Crystal	Symmetry	Method	Direct absorption onset at α = 1 μm⁻¹ [eV]	Theoretical absorption onset relative to the band gap [eV]	Direct absorption onset at α = 10 μm⁻¹ [eV]	Optical absorption coefficient for vertical transitions at a wavelength of 589 nm [per μm]	Ideal PCE at 0.5 μm absorber thickness (direct transitions only) [%]
AgBiF4	I41md	r2SCAN shifted to the HSE06 gap + spin-orbit coupling	4.28	0.18	4.56	0.00	0.0
C10H15NO3	P21	r2SCAN+rVV10 shifted to the HSE06 gap	6.16	0.09	6.28	0.00	0.0
Ca5Ga6O14	Cmc21	r2SCAN shifted to the HSE06 gap	4.94	0.03	5.77	0.00	0.0
SrSnTeO6	P-31c	r2SCAN shifted to the HSE06 gap	5.15	0.54	5.64	0.00	0.0
Mg5CdO6	C2/m	r2SCAN shifted to the HSE06 gap	5.18	0.63	5.61	0.00	0.0
Cs2CePd3F12	R-3m	r2SCAN shifted to the HSE06 gap	3.19	0.08	3.35	0.00	2.7
Tl2BeBr4	P21/m	r2SCAN shifted to the HSE06 gap + spin-orbit coupling	3.85	0.08	4.26	0.00	0.1
RbNaPtH6	P312	r2SCAN shifted to the HSE06 gap	5.52	0.50	5.77	0.00	0.0